Calculated properties

Q: What does DFT (r2SCAN) give for KAgCO₃ (Ibca)?
A: The number of electrons in occupied 2p states per O atom is 4.8 and the band center ε_2p − E_VBM of occupied O states is -3.75 eV.

Task: estimate the DFT (r2SCAN) result for Ti3NiIr2Zn2Al (Amm2).
Answer: formation energy from the elements -0.7 eV/atom

Task: estimate the r2SCAN+rVV10 result for C17H13N3OS (P21/m).
Answer: formation energy from the elements 0.0 eV/atom

Q: What does DFT (r2SCAN) give for MnNi₄Cu₃ (P2/c)?
A: The maximum ρλ over the transport axes is 11.7 ×10⁻¹⁶ Ω m² and the spin polarization P of the electric current is 76 %.

Task: estimate the r2SCAN+rVV10 result for C₅H₅N₅O₅ (C2/c).
Answer: hole effective mass along the b axis 7.1 mₑ and m* of holes at 16° from the normal to (001) 25 mₑ

Q: What does r2SCAN+rVV10 give for Sr₆Bi₂AsS (P2₁/c)?
A: The nearest-neighbour Sr–S distance is 2.95 Å, the nearest-neighbour Sr–As distance is 2.98 Å and the nearest-neighbour Sr–Bi distance is 3.37 Å.

Q: What does DFT (r2SCAN) give for Nb₃Sb₃O₁₃ (Cm)?
A: The distance to the convex hull is 30 meV atom⁻¹, the cohesive energy is 5.60 eV/atom, the ρ_calc is 4.79 g/cm³ and the formation energy with SOC is -2.228 eV/atom.

Task: estimate the DFT (r2SCAN) result for HfCo₄Rh (F4̄3m).
Answer: d ln μ/d ln V of the magnetic moment μ 0.69 and bulk modulus B 206 GPa

Task: estimate the r2SCAN+U result for Ba₃Ta₂VO₉ (P3̄m1).
Answer: m_e* 1.00 mₑ

Q: What does DFT (r2SCAN) give for thortveitite-type Zn₂V₂O₇ (remark: elastically unstable)?
A: The stiffness coefficient c11 is 108 GPa, the stiffness coefficient c12 is 93.3 GPa, the stiffness coefficient c13 is 98.9 GPa, the stiffness coefficient c22 is 174 GPa, the stiffness coefficient c23 is 114 GPa and the stiffness coefficient c33 is 212 GPa.

Q: What does DFT (r2SCAN) give for Au₈In₂Si (Cm)?
A: The formation energy from the elements is -0.1 eV/atom.

Q: What does r2SCAN shifted to the HSE06 gap give for CaTiO3 (P4mm)?
A: The threshold energy for direct absorption of 1 per micrometer is 4.48 eV, the calculated onset energy in excess of the band gap E_g is 0.72 eV, the threshold energy for direct absorption of 10 per micrometer is 4.52 eV, the α_dir(589 nm) is 0.00 per μm and the limiting efficiency of a 0.5-micrometre-thick solar cell based on the direct absorption spectrum is 0.0 %.

Q: What does r2SCAN+U give for BiCrBO₅ (C2/c)?
A: The ρ_calc is 7.07 g/cm³.

Task: estimate the r2SCAN+rVV10 result for CrSnTe₃ (P2₁/m).
Answer: Cr magnetic moment 3.20 μB

Q: What does DFT (r2SCAN) give for Ta₂Fe₃Rh (P6₃/mmc)?
A: The formation energy from the elements is -0.2 eV/atom.

Task: estimate the DFT (r2SCAN) result for Li2Cu2PuSe4 (C2/m).
Answer: calculated E_g 0.0 eV

Task: estimate the r2SCAN+rVV10 result for Sr₂MnGaSe₅ (Cmc2₁).
Answer: saturation magnetisation μ_0M_s 0.21 T and spin polarization at E_F 100 %

Task: estimate the DFT (r2SCAN) result for YbIn₂O(BO₃)₂ (C2).
Answer: nearest-neighbour B–O distance 1.37 Å, nearest-neighbour In–O distance 1.99 Å and nearest-neighbour Yb–O distance 2.33 Å

Q: What does r2SCAN+rVV10 give for Tl₅Se₂I (I4/mcm)?
A: The cell volume per atom is 32 Å³/atom.

Q: What does r2SCAN shifted to the HSE06 gap give for CaPdF₄ (I4/mcm)?
A: The threshold energy for direct absorption of 1 per micrometer is 3.67 eV, the calculated onset energy in excess of the band gap E_g is 0.24 eV, the threshold energy for direct absorption of 10 per micrometer is 7.05 eV, the α_dir(589 nm) is 0.00 per μm and the limiting efficiency of a 0.5-micrometre-thick solar cell based on the direct absorption spectrum is 0.7 %.

Task: estimate the DFT (r2SCAN) result for MgZrAu (P6₃/mmc).
Answer: average Bader volume per Mg atom 6.7 Å3, average Bader volume per Zr atom 16.0 Å3 and average Bader volume per Au atom 36.6 Å3

Q: What does DFT (r2SCAN) give for Y₆PtAg₅ (Cmmm)?
A: The cell volume per atom is 23 Å³/atom.

Q: What does r2SCAN+rVV10 shifted to the HSE06 gap give for C₆H₄Br₂S₃ (P2₁/c)?
A: The refractive index at 589 nm in a direction 11° from the a axis is 1.94, the refractive index along the b axis at 589 nm is 1.95 and the refractive index at 589 nm at 23° to the c axis is 2.17.

Task: estimate the DFT (r2SCAN) result for TiSnO₄ (I4̄m2).
Answer: n-type DOS effective mass 3.3 mₑ, effective density of states for electrons at T = 300 K 1.5e+20 per cm³, energy of the next conduction band above the lowest one 1.01 eV, hole eff. mass 4.9 mₑ, effective hole mass for density of states calculations 9.1 mₑ and valence band effective density of states N_v at 300 K 6.9e+20 per cm³

Q: What does DFT (r2SCAN) give for ordered K₁.₅Li₀.₅HfS₃ (C2/m)?
A: The m_e*[010] is 0.74 mₑ, the m_e* at 10° from the (100) plane normal is 0.75 mₑ and the electron effective mass m_e* at 10° from c is 1.2 mₑ.

Q: What does r2SCAN+rVV10 give for MnSeS (R3m)?
A: The average spin moment per Mn atom including induced moments is 3 μB.

Q: What does DFT (r2SCAN) give for ScMoMn (Imma)?
A: The average Bader volume per Sc atom is 11.6 Å3, the average Bader volume per Mo atom is 22.2 Å3 and the average Bader volume per Mn atom is 17.0 Å3.

Q: What does DFT (r2SCAN) give for Sc₃Cu₂Al₇ (R3̄m)?
A: The shear modulus G is 75.9 GPa, the elastic modulus is 183 GPa, the Poisson's coefficient ν is 0.20, the ρ_calc is 3.72 g/cm³, the bulk modulus B is 102 GPa and the A^U is 0.01.

Task: estimate the r2SCAN+rVV10 result for C₁₆H₁₆BeN₂O₃ (P1̄).
Answer: nearest-neighbour H–O distance 0.97 Å, nearest-neighbour H–C distance 1.08 Å, nearest-neighbour N–C distance 1.29 Å, nearest-neighbour C–O distance 1.31 Å, minimum C–C interatomic distance 1.38 Å and nearest-neighbour Be–O distance 1.59 Å

Task: estimate the DFT (r2SCAN) result for Sr₂Au₉Bi (R3̄m).
Answer: EFG V_zz (Sr) -0.50 ×10²¹ V/m², Sr quadrupolar asymmetry parameter η_Q 0.00, magnitude of e²qQ/h at the Sr site 3.66 MHz, maximum strontium nuclear quadrupole resonance (NQR) frequency 0.610 MHz, EFG V_zz (Bi) -65.0 ×10²¹ V/m² and Bi quadrupolar asymmetry parameter η_Q 0.00

Q: What does r2SCAN+rVV10 give for PtIr₂Te₆ (C2/m)?
A: The mean imaginary part of the interband dielectric function from 800 to 2500 nm is 20.

Task: estimate the DFT (r2SCAN) result for La₃CoRu (P2₁/m).
Answer: maximum ρλ over the transport axes 51.8 ×10⁻¹⁶ Ω m²